Q: What does B2GP-PLYP-D3(BJ)//ωB97X-D3(BJ) give for the gas-phase dissociative ionization e⁻ + B(CH2SiMe3)Cl2 → B(CH2SiMe3)Cl⁺ + Cl + 2 e⁻ (remark: not checked against measurements)?
A: The thermochemical threshold energy at 0 K is 11.18 eV.

Task: estimate the r2SCAN-D4//ωB97X-D3(BJ) result for electron attachment to an isolated Rh(SiH3)(CO)4 molecule with dissociation into neutral Rh(CO)4 and the SiH3⁻ anion (remark: not checked against measurements).
Answer: thermochemical threshold energy at 0 K 1.27 eV

Task: estimate the PBE0-D3(BJ)//ωB97X-D3(BJ) result for the gas-phase dissociative electron attachment e⁻ + Si(vinyl)F2 → Si(vinyl)F + F⁻ (remark: not checked against measurements).
Answer: thermochemical threshold energy at 0 K 1.83 eV

Task: estimate the CCSD(T)//ωB97X-D3(BJ) result for the appearance of Br⁺ from gaseous SnFBr2 under electron impact (co-products: SnFBr + 2 e⁻) (remark: not checked against measurements).
Answer: thermochemical threshold energy at 0 K 12.88 eV

Task: estimate the PBE0-D3(BJ)//ωB97X-D3(BJ) result for the gas-phase dissociative electron attachment e⁻ + ReO2F → ReOF⁻ + O (remark: not checked against measurements).
Answer: thermochemical threshold energy at 0 K 4.63 eV

Q: What does PBE0-D3(BJ)//ωB97X-D3(BJ) give for the gas-phase dissociative electron attachment e⁻ + SiH3(OEt) → SiH2(OEt)⁻ + H (remark: not checked against measurements)?
A: The thermochemical threshold energy at 0 K is 2.50 eV.

Q: What does B2GP-PLYP-D3(BJ)//ωB97X-D3(BJ) give for dissociative electron attachment to gas-phase WF5(NH2) yielding WF4(NH2)⁻ + F (remark: not checked against measurements)?
A: The thermochemical threshold energy at 0 K is 2.97 eV.

Q: What does PBE0-D3(BJ)//ωB97X-D3(BJ) give for the gas-phase dissociative electron attachment e⁻ + Ru(OMe) → Ru + OCH3⁻ (remark: not checked against measurements; an atom's spin-orbit lowering may be too small)?
A: The thermochemical threshold energy at 0 K is 1.26 eV.

Task: estimate the PBE0-D3(BJ)//ωB97X-D3(BJ) result for dissociative electron attachment to gas-phase SnCl3(NC4H8) yielding SnCl2(NC4H8)⁻ + Cl (ligand: pyrrolidino) (remark: not checked against measurements).
Answer: thermochemical threshold energy at 0 K 0.21 eV

Q: What does CCSD(T)//ωB97X-D3(BJ) give for the gas-phase dissociative electron attachment e⁻ + MoO(NMe2) → MoO⁻ + NMe2 (remark: not checked against measurements; some of this molecule's thresholds have a large triples correction; a ground state's spin is unsure)?
A: The thermochemical threshold energy at 0 K is 2.50 eV.

Task: estimate the B2GP-PLYP-D3(BJ)//ωB97X-D3(BJ) result for the gas-phase dissociative ionization e⁻ + GeCl3(NMe2) → GeCl3⁺ + NMe2 + 2 e⁻ (remark: not checked against measurements).
Answer: thermochemical threshold energy at 0 K 11.61 eV

Q: What does PBE0-D3(BJ)//ωB97X-D3(BJ) give for the gas-phase dissociative ionization e⁻ + GaCl2(OSiMe3) → GaCl2⁺ + OSiMe3 + 2 e⁻ (remark: not checked against measurements)?
A: The thermochemical threshold energy at 0 K is 12.43 eV.